Simulation summary

Calculations on tricarbonyl(1,3-cyclohexadiene)ruthenium adsorbed on TiN(111), with a full layer of NH in the places of the next N (adsorbed as the whole molecule, 1.08 per square nanometre) with rev-vdW-DF2 (remark: not checked against measurements; an idealized termination) yield an energy of adsorption, negative when adsorption is favorable of -0.55 eV.